Simulation summary

| formula | theory | result |
|---|---|---|
| Ge(111) terminated with 2/3 CF3 and 1/3 As under +3% strain | PBEsol | surface grafting energy 0.492 eV per site |
| Si(111) with mixed Br/H/OH termination (1/3 ML each) under −2% strain | VASP (PBE) | surface grafting energy -0.404 eV per site; ionization potential (IP) 4.94 eV; E_vac − E_CBM 4.58 eV |
| fluorine on the (111) silicon face of zinc-blende SiC with +2.5% applied strain | PBEsol | surface grafting energy -1.11 eV per site |
| diamond C(111) surface with 2/3 ML H and 1/3 ML NH2 at a strain of +3% | PBEsol | surface grafting energy 0.315 eV per site |
| diamond (111) terminated with 2/3 F and 1/3 H under +2% strain | Our DFT code (LDA) | surface grafting energy 0.619 eV per site; ionization potential (IP) 6.75 eV; E_vac − E_CBM 2.76 eV |
| (111)-oriented germanium with 66.7% P and 33.3% Cl surface coverage at +1.2% strain | PBEsol | surface grafting energy 0.357 eV per site |
| ⅓ CH3 + ⅓ Cl + ⅓ SiH3 on Si(111) at −2% strain | Our DFT code (LDA) | surface grafting energy -0.235 eV per site |
| Ge(111) with mixed F/N/OH termination (1/3 ML each) under +1% strain | Our DFT code (LDA) | surface grafting energy 1.03 eV per site; ionization potential (IP) 5.54 eV; E_vac − E_CBM 5.54 eV |
| Si(111) terminated with 2/3 H and 1/3 SH under −1.9% strain | VASP (PBE) | surface grafting energy -0.125 eV per site; ionization potential (IP) 4.67 eV; E_vac − E_CBM 4.30 eV |
| (2/3 CN + 1/3 NC)/Ge(111) (ε = +0.7%) | Our DFT code (LDA) | surface grafting energy 0.231 eV per site; ionization potential (IP) 8.75 eV; E_vac − E_CBM 8.75 eV |
| zinc-blende SiC(111) with CN bound to its C face (strain −1%) | PBEsol | surface grafting energy 0.866 eV per site |
| +2.6%-strained C-polar 3C-SiC(111) surface with an equimolar mixed termination of CN, H and SiH3 | PBEsol | surface grafting energy 0.137 eV per site |